Calculated properties

r2SCAN predicts that Cu2Ge2AsP3 [C2, No. 5] (evaluated at temperature T = 600 K) (remark: metallic, and in good metals electrons carry most of the heat; the lattice part leaves out scattering by electrons, so may be too high) has a κ_L ∥ a (within one 100 nm grain) of 4.4 W m⁻¹ K⁻¹, an intragranular κ_lat along the b axis (grain size 100 nm) of 3.3 W m⁻¹ K⁻¹ and a κ_L along c in a single 100 nm grain of 4.1 W m⁻¹ K⁻¹. r²SCAN+U predicts that indium manganite [P6_3cm, No. 185] (evaluated at temperature T = 600 K) has a κ_lat of 3.0 W m⁻¹ K⁻¹, a κ_L (isotopically pure) of 3.0 W m⁻¹ K⁻¹, a lattice contribution to the thermal conductivity with 100 nm grains of 2.5 W m⁻¹ K⁻¹, a lattice thermal diffusivity (D_lat) of 0.90 mm²/s, a volumetric heat capacity at constant volume of 3.34 MJ/(m³ K) and a heat-capacity-weighted relative anharmonic linewidth (% of phonon frequency) of 6.7.